DFT results

1. manganese vanadium tin selenide (MnVSn2Se8) (P-1): r²SCAN (remark: not the ground state; doubtful: it includes the strain energy of another functional's geometry) formation energy referenced to the C2/m phases of MnSnSe4 and VSnSe4 4.140 meV atom⁻¹